First-principles data

weberite-type NbLa₃O₇ (space group Pnma), n-type conduction
functional: r2SCAN+SOC
900 K Seebeck coefficient when doped to 1e+18 carriers per cubic centimeter: -762 μV/K
900 K Seebeck coefficient when doped to 1e+19 carriers per cubic centimeter: -564 μV/K
900 K Seebeck coefficient when doped to 1e+20 carriers per cubic centimeter: -366 μV/K
900 K Seebeck coefficient when doped to 1e+21 carriers per cubic centimeter: -172 μV/K

C₇H₂Ag₂O₆ (space group C2/c), hole-type charge carriers
functional: HSE06+SOC
900 K Seebeck coefficient when doped to 1e+18 carriers per cubic centimeter: 736 μV/K
900 K Seebeck coefficient when doped to 1e+19 carriers per cubic centimeter: 538 μV/K
900 K Seebeck coefficient when doped to 1e+20 carriers per cubic centimeter: 340 μV/K
900 K Seebeck coefficient when doped to 1e+21 carriers per cubic centimeter: 153 μV/K